Computed values

| compound | system | functional | remark | work function of the uncoated surface [eV] |
|---|---|---|---|---|
| clean copper (100) surface | ordered monolayer of the thiol C11H24OS (R-SH → RS* + ½ H2, R = 11-hydroxyundecyl), molecules packed at 5.26 per nm², 2 to a cell | BEEF-vdW on rev-vdW-DF2 geometries | not checked against measurements | 4.74 |